First-principles data

Crystal	System	Method	Remark	C_Q(¹¹⁵In) [MHz]
InGaZnO4 (amorphous, low density, 5.24 g/cm³)	In atom (bonded to 5 O; to 6 O without the defect; 2.36 Å from the defect) at an O vacancy (charge 0; the missing O was bonded to 2 In and 1 Ga; nearest metals In at 2.4 Å, In at 2.5 Å, Ga at 3.1 Å, Ga at 3.4 Å and In at 3.5 Å)	HSE06 on r2SCAN geometries	such values missed their lab check, which had only other elements; a learned potential made the glass	127